{"formula": "reaction Ru(cymene)(chd)* → Ru(cymene)* + chd* on Ru(0001) precovered with 3.8 NH per nm²", "case": "1.59 nm² cell, chd: 1,3-cyclohexadiene, cymene: p-cymene", "xc": "rev-vdW-DF2", "remark": "this method missed its lab check on clean surfaces' barriers; the path may rise further; only an estimate, as no saddle converged", "activation energy (Ea) relative to the adsorbed reactant state [eV]": 1.23}
{"formula": "the reaction Ni(CH3CH(CH3)NC(CH3)NC(CH3)CH3)(iPr-amd)* → Ni(iPr-amd)* + CH3CH(CH3)NC(CH3)NC(CH3)CH3* on Al-terminated Ni2Al3(10-11)", "case": "iPr-amd: N,N'-diisopropylacetamidinate", "xc": "RPBE//rev-vdW-DF2", "remark": "the saddle has no imaginary mode on a rigid slab", "activation energy (Ea) relative to the adsorbed reactant state [eV]": 0.51}
{"formula": "reaction NiCp(NO)* → Ni(cyclo[CCHCHCHCH])(NO)* + H* on Si-terminated NiSi2(111) precovered with 15.6 Ni per nm²", "case": "surface cell area 1.15 nm²", "xc": "optB88-vdW//rev-vdW-DF2", "remark": "the same calculation in rev-vdW-DF2 missed its lab check on clean surfaces' barriers", "activation energy (Ea) relative to the adsorbed reactant state [eV]": 0.74, "transition-state energy referenced to the vapor-phase reactant [eV]": -1.71}
{"formula": "*CH₃CH(CH₃)O → *CH₃CH(CH₂)O + *H on the Si/Ti-terminated Ti₅Si₃(0001) facet", "xc": "RPBE//rev-vdW-DF2", "remark": "the program warned about an electronic state; further bonds break past the saddle", "activation energy (Ea) relative to the adsorbed reactant state [eV]": 1.14}
{"formula": "Si₃H₈* → SiH₃SiH₂SiH₂* + H* on Co/Si-terminated CoSi(100) with 3.4 preadsorbed CO per nm²", "case": "surface cell area 1.17 nm²", "xc": "RPBE//rev-vdW-DF2", "remark": "it may split as it lands; the top lies below the separated reactants or products", "activation energy (Ea) relative to the adsorbed reactant state [eV]": -0.01}
{"formula": "breakup of surface-bound CCHC into adsorbed CHC and a C adatom on the (211) face of rhodium already carrying 19.7 oxygen atoms per square nanometer", "case": "surface cell area 1.07 nm²", "xc": "optB88-vdW//rev-vdW-DF2", "remark": "the same calculation in rev-vdW-DF2 missed its lab check on clean surfaces' barriers; the surface itself rearranges; the layer rearranges into a higher form than its reference, and a lower one may exist; may include a further rebuilding of the surface", "activation energy (Ea) relative to the adsorbed reactant state [eV]": 2.13}
{"formula": "reaction MoCp(NO)* → Mo(NO)* + (Cp)* on Mo(111)", "xc": "rev-vdW-DF2", "remark": "this method missed its lab check", "activation energy (Ea) relative to the adsorbed reactant state [eV]": 0.56}
{"formula": "reaction Sc(acac)3* → Sc(acac)2* + acac* on Al/Sc-terminated Al3Sc(111) precovered with 1.5 acac per nm²", "case": "2.03 nm² cell, acac: acetylacetonate", "xc": "optB88-vdW//rev-vdW-DF2", "remark": "the same calculation in rev-vdW-DF2 missed its lab check on clean surfaces' barriers; the saddle has no imaginary mode on a rigid slab; DFT didn't follow the whole path", "activation energy (Ea) relative to the adsorbed reactant state [eV]": 0.97, "transition-state energy referenced to the vapor-phase reactant [eV]": -1.78, "ETS(covered) − ETS(clean), both relative to the gas phase [eV]": 0.79}
{"formula": "dissociation Rh(CH₂CHCH₂)(CO)₂* → Rh(CH₂CHCH₂)(CO)* + CO* on the Si-terminated RhSi(011) surface (MnP structure, axis setting b < a < c) precovered with 12.6 Si atoms per nm²", "case": "surface cell area 1.58 nm²", "xc": "r2SCAN+rVV10//rev-vdW-DF2", "remark": "the same calculation in rev-vdW-DF2 missed its lab check on clean surfaces' barriers; an adsorbed state may be short-lived; the barrier may be too high, as the path starts above the reactants' lowest state; the search may have missed a lower arrangement of the layer", "activation energy (Ea) relative to the adsorbed reactant state [eV]": 0.86}
{"formula": "COH(ads) → OH(ads) + C(ads) on Ir(100)", "xc": "optB88-vdW//rev-vdW-DF2", "remark": "the same calculation in rev-vdW-DF2 missed its lab check", "activation energy (Ea) relative to the adsorbed reactant state [eV]": 1.32}
{"formula": "reaction AlCpCl* → AlCl* + (Cp)* on Al-terminated NiAl(100)", "xc": "RPBE//rev-vdW-DF2", "remark": "an adsorbate's ring lies on the surface, and has nearly left its metal", "activation energy (Ea) relative to the adsorbed reactant state [eV]": 1.05}
{"formula": "NiCl₂* → NiCl* + Cl* on Ni/Si-terminated NiSi(111) with 3.5 preadsorbed N(CH₃)₂ per nm²", "case": "surface cell area 1.16 nm²", "xc": "rev-vdW-DF2", "remark": "this method missed its lab check on clean surfaces' barriers; the layer rearranges into a higher form than its reference, and a lower one may exist; it may split as it lands", "activation energy (Ea) relative to the adsorbed reactant state [eV]": 0.47}
{"formula": "CHC(C)NCCHN* → CHC(C)N* + CCHN* on Co/Si-terminated CoSi₂(110)", "xc": "RPBE//rev-vdW-DF2", "activation energy (Ea) relative to the adsorbed reactant state [eV]": 0.79}
{"formula": "the reaction SiBr2N(CH3)2* → N(CH3)2* + SiBr2* on Si-terminated HfSi(210) (axes b < c < a)", "xc": "optB88-vdW//rev-vdW-DF2", "remark": "the same calculation in rev-vdW-DF2 missed its lab check; a bond is so stretched that an adsorbate may be little more than its pieces; the barrier may be far too high, as the path may not begin at the reactant's lowest pose", "activation energy (Ea) relative to the adsorbed reactant state [eV]": 1.27}
{"formula": "CH₂CCHC(CH)O* → CH₂CCHCO* + CH* on Al/Ru-terminated RuAl(110)", "xc": "r2SCAN+rVV10//rev-vdW-DF2", "remark": "the same calculation in rev-vdW-DF2 missed its lab check; the slab's lower magnetic state isn't used", "activation energy (Ea) relative to the adsorbed reactant state [eV]": 0.40}
{"formula": "the reaction WOCl4* → WCl4* + O* on Si-terminated tetragonal WSi2(112) precovered with 6.4 Cl per nm²", "case": "1.24 nm² cell", "xc": "optB88-vdW//rev-vdW-DF2", "remark": "the same calculation in rev-vdW-DF2 missed its lab check on clean surfaces' barriers; the surface itself rearranges; the layer has a lower arrangement that the search missed; the saddle has no imaginary mode on a rigid slab; the layer rearranges into a higher form than its reference, and a lower one may exist; may include a further rebuilding of the surface; DFT didn't follow the whole path; the saddle is mainly another motion than the bond's breaking", "activation energy (Ea) relative to the adsorbed reactant state [eV]": 1.56}